Computed values

| Crystal | Space group | experiment | Theory | Remark | Result |
|---|---|---|---|---|---|
| antifluorite K2ReCl6 | Fm-3m | density = 3.34 g/cm³, a = 9.843 Å (K2PtCl6 type) | DFT-PBE | not the ground state | density 3.156 g/cm^3; avg. NN distance rNN 2.632 Å; lattice parameter a 10.01 Å; mean nearest-neighbor distance dNN(Cl) 2.371 Å |
| Hf2ZrS4Se2 | Cm | - | PBE+D3(BJ) | - | density 5.988 g/cm^3; avg. NN distance rNN 2.565 Å; lattice parameter a 13.36 Å; unit-cell parameter b 3.655 Å; c lattice constant 8.625 Å; conventional-cell β 104.7 ° |
| Hf2ZrTiO8 | C222 | - | DFT-PBE | - | density 6.328 g/cm^3; avg. NN distance rNN 2.018 Å; lattice parameter a 5.597 Å; unit-cell parameter b 10.44 Å; c lattice constant 5.605 Å; mean nearest-neighbour (NN) distance of zirconium for a coordination number of 6 2.104 Å |
| In2Ga4As5N | Cm | - | DFT-PBE | - | density 5.356 g/cm^3; avg. NN distance rNN 2.361 Å; lattice parameter a 21.19 Å; unit-cell parameter b 4.016 Å; c lattice constant 6.538 Å; conventional-cell β 90.34 ° |